DFT results

monoclinic Sc4B5C11 (space group Pm, monoclinic) by DFT-PBE → calculated density 3.38 g/cm3, decomposition energy (negative if stable) 57 meV atom⁻¹, atomization energy per atom 7.05 eV per atom, DOS at EF 0.16 per eV per atom
hexagonal Mg2HgTl (space group P63/mmc, hexagonal) by DFT-r2SCAN → calculated density 8.13 g/cm3, decomposition energy (negative if stable) 62 meV atom⁻¹, atomization energy per atom 1.60 eV per atom, DOS at EF 0.34 per eV per atom
hexagonal La3TiAu2Bi3 (space group P63/mcm, hexagonal) by r2SCAN+rVV10 → calculated density 10.07 g/cm3, decomposition energy (negative if stable) 181 meV atom⁻¹, atomization energy per atom 4.50 eV per atom, DOS at EF 0.59 per eV per atom
tetragonal Li2LuScO4 (space group I-4m2, tetragonal) by DFT-r2SCAN → calculated density 5.63 g/cm3, decomposition energy (negative if stable) 15 meV atom⁻¹, atomization energy per atom 6.06 eV per atom
tetragonal NaCu2VSe4 (space group P-42m, tetragonal) by DFT-r2SCAN → calculated density 3.90 g/cm3, decomposition energy (negative if stable) 12 meV atom⁻¹, atomization energy per atom 3.69 eV per atom
orthorhombic Ba2MnFeO5 (space group Pma2, orthorhombic) by DFT-r2SCAN → calculated density 6.04 g/cm3, atomization energy per atom 5.32 eV per atom
orthorhombic ReOCl2 (space group Immm, orthorhombic) by r2SCAN+rVV10 → calculated density 6.13 g/cm3, decomposition energy (negative if stable) 73 meV atom⁻¹, atomization energy per atom 4.50 eV per atom, DOS at EF 0.42 per eV per atom
orthorhombic LiScSe2 (space group Cmme, orthorhombic) by r2SCAN+rVV10 → calculated density 4.31 g/cm3, decomposition energy (negative if stable) 34 meV atom⁻¹, atomization energy per atom 4.61 eV per atom
tetragonal BaPdSn3 (space group I4mm, tetragonal) by DFT-PBE → calculated density 7.14 g/cm3, decomposition energy (negative if stable) -68 meV atom⁻¹, atomization energy per atom 3.67 eV per atom, DOS at EF 0.38 per eV per atom
Ca(BH4)2 (space group P-42m) by DFT-r2SCAN → calculated density 1.10 g/cm3, atomization energy per atom 3.38 eV per atom; vs experiment: Ca(BH4)2 (phase not stated): density 1.069 g/cm³
rhombohedral Na2TiMoO6 (space group R3, rhombohedral) by DFT-r2SCAN → calculated density 4.21 g/cm3, decomposition energy (negative if stable) 53 meV atom⁻¹, atomization energy per atom 5.46 eV per atom
cubic Fe3Co3Ga2 (space group Pn-3m, cubic) by DFT-PBE → calculated density 8.58 g/cm3, decomposition energy (negative if stable) 18 meV atom⁻¹, atomization energy per atom 4.56 eV per atom, DOS at EF 0.81 per eV per atom
orthorhombic Mg2ZnNi3O6 (space group Pmmm, orthorhombic) by DFT-r2SCAN → calculated density 5.81 g/cm3, decomposition energy (negative if stable) 18 meV atom⁻¹, atomization energy per atom 4.83 eV per atom
YbNiAl2 (space group Cmcm) by DFT-r2SCAN → calculated density 6.75 g/cm3, decomposition energy (negative if stable) -29 meV atom⁻¹, atomization energy per atom 4.05 eV per atom, DOS at EF 1.28 per eV per atom
monoclinic Ca2AuC2 (space group C2/m, monoclinic) by DFT-PBE → calculated density 4.94 g/cm3, decomposition energy (negative if stable) 157 meV atom⁻¹, atomization energy per atom 4.74 eV per atom, DOS at EF 0.53 per eV per atom
orthorhombic Na2AgSb (space group Cmcm, orthorhombic) by r2SCAN+rVV10 → calculated density 4.48 g/cm3, decomposition energy (negative if stable) -31 meV atom⁻¹, atomization energy per atom 2.48 eV per atom
monoclinic Na3FeOCl4 (space group P21/m, monoclinic) by r2SCAN+U → calculated density 2.33 g/cm3, decomposition energy (negative if stable) 64 meV atom⁻¹
hexagonal Mn3Pd3P2 (space group P-62m, hexagonal) by DFT-r2SCAN → calculated density 7.68 g/cm3, decomposition energy (negative if stable) 72 meV atom⁻¹, atomization energy per atom 4.08 eV per atom, DOS at EF 0.43 per eV per atom
monoclinic Ba2(OH)4·3H2O (space group Pm, monoclinic) by r2SCAN+rVV10 → calculated density 3.56 g/cm3, decomposition energy (negative if stable) 39 meV atom⁻¹, atomization energy per atom 4.04 eV per atom
triclinic CaMgP2Se6 (space group P-1, triclinic) by r2SCAN+rVV10 → calculated density 4.20 g/cm3, atomization energy per atom 3.57 eV per atom
tetragonal Mn2Co (space group I4/mmm, tetragonal) by DFT-PBE → calculated density 8.26 g/cm3, decomposition energy (negative if stable) 34 meV atom⁻¹, atomization energy per atom 4.30 eV per atom, DOS at EF 0.89 per eV per atom
orthorhombic LiCrGeS4 (space group Imma, orthorhombic) by DFT-r2SCAN → calculated density 3.46 g/cm3, decomposition energy (negative if stable) 93 meV atom⁻¹, atomization energy per atom 3.79 eV per atom
tetragonal CuAu7 (space group I4/mmm, tetragonal) by DFT-r2SCAN → calculated density 17.51 g/cm3, decomposition energy (negative if stable) 51 meV atom⁻¹, DOS at EF 0.26 per eV per atom
cubic GaCr4Se8 (space group F-43m, cubic) by DFT-PBE → calculated density 5.29 g/cm3, decomposition energy (negative if stable) 3 meV atom⁻¹, atomization energy per atom 3.62 eV per atom, DOS at EF 0.78 per eV per atom
rhombohedral NaCuPdBr6 (space group R3, rhombohedral) by r2SCAN+rVV10 → calculated density 4.93 g/cm3, atomization energy per atom 2.68 eV per atom
triclinic La4Fe3O12 (space group P-1, triclinic) by DFT-r2SCAN → calculated density 6.38 g/cm3, decomposition energy (negative if stable) -24 meV atom⁻¹, atomization energy per atom 6.08 eV per atom
rhombohedral MgZrAs2 (space group R-3m, rhombohedral) by DFT-r2SCAN → calculated density 5.29 g/cm3, decomposition energy (negative if stable) 35 meV atom⁻¹, atomization energy per atom 4.26 eV per atom, DOS at EF 0.17 per eV per atom
Sr3ScP3 (space group R3c) by r2SCAN+rVV10 → calculated density 3.73 g/cm3, decomposition energy (negative if stable) 23 meV atom⁻¹, atomization energy per atom 4.33 eV per atom
monoclinic LiFe2O3 (space group P2, monoclinic) by r2SCAN+U+rVV10 → calculated density 4.87 g/cm3, decomposition energy (negative if stable) 59 meV atom⁻¹
monoclinic NaBaPdS7 (space group C2/m, monoclinic), NSP calculation by r2SCAN+rVV10 → calculated density 3.48 g/cm3, atomization energy per atom 3.73 eV per atom
cubic Mg5As3H (space group P-43m, cubic) by r2SCAN+rVV10 → calculated density 3.04 g/cm3, decomposition energy (negative if stable) 267 meV atom⁻¹, atomization energy per atom 2.72 eV per atom
cubic LaEuAl2O6 (space group Fm-3m, cubic) by DFT-r2SCAN → calculated density 6.89 g/cm3, decomposition energy (negative if stable) 24 meV atom⁻¹, atomization energy per atom 6.46 eV per atom, DOS at EF 0.24 per eV per atom